Calculated properties

According to HSE06 ΔSCF on HSE06+D3(BJ) geometries, an O atom (bonded to 1 H at 0.96 Å and 2 Hf at 2.13 to 2.14 Å; 3.3 Å from the defect's centre; 1.5 Å into the amorphous HfO2 from the interface) at interstitial H (charge +1; 1.7 Å into the amorphous HfO2 from the interface) in a stack of a-HfO2-coated WSe2 monolayer (remark: atoms' shifts narrowly missed their lab check; one small model of the interface; includes a wider rearrangement of the stack) has an O 1s binding energy shift relative to the average inside the defect-free amorphous HfO2 of 1.83 eV.
At the r2SCAN ΔSCF on r2SCAN+rVV10 geometries level, an O atom (bonded to H and C; donating an H bond to O) of intact adsorbed acetic acid on bare amorphous Al2O3 (coverage 0.90 per nm²) (remark: not checked against measurements; one small patch, and a learned potential made the glass; at best metastable, as a reacted form is lower) shows an O 1s core-level shift with respect to the O atom bound to H and C in gaseous AcOH of -0.12 eV, an initial-state O 1s binding-energy shift referenced to O with H and C neighbors in gas-phase AcOH of 1.33 eV and a ΔE_final O 1s vs. O bonded to H and C in AcOH vapour of -1.45 eV.